Calculated properties

- Ca2ZrHfO6 [Fm-3m]: mBJ direction-averaged hole mass mh (harmonic mean) 1.596 mₑ
- titanium orthosilicate (TiSiO4) [F-43m]: PBEsol+U (remark: doubtful) direction-averaged hole mass mh (harmonic mean) 1.651 mₑ
- antifluorite K2PtCl6 [Fm-3m]: DFT-PBE direction-averaged hole mass mh (harmonic mean) 2.616 mₑ
- lead metaniobate (PbNb2O6) [R3], -0.5% (0001) biaxial strain: DFT-PBE direction-averaged hole mass mh (harmonic mean) 2.175 mₑ, energy difference ΔE with respect to the unstrained lattice 0.493 meV atom⁻¹, direction-averaged in-plane stress σip (positive for tension) -0.935 GPa
- Sc2BiAlO6 [R3]: DFT-PBEsol direction-averaged hole mass mh (harmonic mean) 2.877 mₑ
- ZnSnBr6, sheet, +4% equibiaxial in-plane strain: PW91 (remark: doubtful) direction-averaged hole mass mh (harmonic mean) 8.698 mₑ
- InAlPAs [Pmm2]: DFT-PBEsol direction-averaged hole mass mh (harmonic mean) 0.181 mₑ
- K6ZnS4 [P6_3mc], +0.75% strain applied along the [11-20] axis: DFT-PBEsol (remark: doubtful) direction-averaged hole mass mh (harmonic mean) 1.350 mₑ
- Mg4S2SeTe [P3m1]: DFT-PBEsol direction-averaged hole mass mh (harmonic mean) 0.474 mₑ
- SnSi7C8 [R3m], applied [0001]–[1-100] shear of +1.2%: revTPSS direction-averaged hole mass mh (harmonic mean) 0.595 mₑ
- CdInAlO4 [R3m], (0001) in-plane biaxial strain of +1.5%, no out-of-plane cell relaxation: DFT-PBEsol (remark: doubtful) direction-averaged hole mass mh (harmonic mean) 2.870 mₑ
- CsRbSn2Cl6 [P4/mmm]: DFT (LDA) (remark: doubtful: the gap is so narrow that the bands may be inverted) direction-averaged hole mass mh (harmonic mean) 0.027 mₑ
- CdF2, sheet, +3% biaxial strain in its plane: WC direction-averaged hole mass mh (harmonic mean) 2.882 mₑ
- CdZn4S5 [P3m1], +1% (0001) biaxial strain: DFT-PBEsol direction-averaged hole mass mh (harmonic mean) 0.603 mₑ, energy difference ΔE with respect to the unstrained lattice 1.411 meV atom⁻¹, direction-averaged in-plane stress σip (positive for tension) 1.307 GPa
- Sn9Si3O16 [C222], -1.5% (001) biaxial strain: DFT (r2SCAN) (remark: doubtful) direction-averaged hole mass mh (harmonic mean) 1.464 mₑ
- Zn5Se2Te3 [R3m], (10-10) in-plane biaxial strain of +2%, no out-of-plane cell relaxation: DFT-PBE direction-averaged hole mass mh (harmonic mean) 0.164 mₑ, energy difference ΔE with respect to the unstrained lattice 6.909 meV atom⁻¹, direction-averaged in-plane stress σip (positive for tension) 2.078 GPa
- TiSiC2 [P6_3mc], -3% strain applied along the [1-100] axis: PW91 direction-averaged hole mass mh (harmonic mean) 0.500 mₑ
- W3MoS8 [Pmm2], -0.8% biaxial strain in the (010) plane: rev-vdW-DF2 direction-averaged hole mass mh (harmonic mean) 0.676 mₑ
- HfZrSe4 [P2_1/m], -3% strain applied along the [100] axis: optB88-vdW direction-averaged hole mass mh (harmonic mean) 0.298 mₑ
- strontium lanthanum gallate (SrLaGaO4) [I4mm], (110) in-plane biaxial strain of +1.5%, no out-of-plane cell relaxation: WC (remark: doubtful) direction-averaged hole mass mh (harmonic mean) 2.422 mₑ
- SnSi6C7 [R3m], +2% (0001) biaxial strain: DFT-PBEsol direction-averaged hole mass mh (harmonic mean) 0.626 mₑ, energy difference ΔE with respect to the unstrained lattice 13.86 meV atom⁻¹, direction-averaged in-plane stress σip (positive for tension) 9.704 GPa
- α-quartz silica [P3_221], -0.75% (11-20) biaxial strain: DFT-PBEsol (remark: doubtful) direction-averaged hole mass mh (harmonic mean) 3.185 mₑ
- CaSrTi2O6 [Amm2], -3% biaxial strain in the (001) plane: DFT (r2SCAN) (remark: doubtful) direction-averaged hole mass mh (harmonic mean) 1.318 mₑ, energy difference ΔE with respect to the unstrained lattice 26.27 meV atom⁻¹
- SrCaSn2O6 [P4/mmm]: PBE+rVV10L (remark: doubtful) direction-averaged hole mass mh (harmonic mean) 0.995 mₑ
- InGaS3 [C2/m], +1% (001) biaxial strain: DFT (r2SCAN) (remark: doubtful) direction-averaged hole mass mh (harmonic mean) 1.011 mₑ
- Sr2CdP2 [Ibam], keeping the Sr2ZnP2 lattice: PBE+D3 direction-averaged hole mass mh (harmonic mean) 0.368 mₑ
- HfZrO4 [P21/m], -1% uniaxial strain along [100]: DFT-PBEsol (remark: doubtful) direction-averaged hole mass mh (harmonic mean) 1.877 mₑ
- ScGe2SbTe5 [P3m1], +1.5% biaxial strain in the (0001) plane: rev-vdW-DF2 direction-averaged hole mass mh (harmonic mean) 0.127 mₑ, energy difference ΔE with respect to the unstrained lattice 3.129 meV atom⁻¹, direction-averaged in-plane stress σip (positive for tension) 1.152 GPa
- β-germanium nitride [P6_3/m], +1% (0001) biaxial strain: DFT-PBE (remark: doubtful) direction-averaged hole mass mh (harmonic mean) 4.053 mₑ, energy difference ΔE with respect to the unstrained lattice 3.047 meV atom⁻¹
- Ga4Al2SbPAs4 [C2], +2% (001) biaxial strain: DFT (LDA) direction-averaged hole mass mh (harmonic mean) 0.070 mₑ
- cubic cesium tin bromide, +1% strain applied along the [110] axis: GLLB-SC direction-averaged hole mass mh (harmonic mean) 0.108 mₑ
- Ca2ZnO3 [P-6m2]: DFT (r2SCAN) direction-averaged hole mass mh (harmonic mean) 1.931 mₑ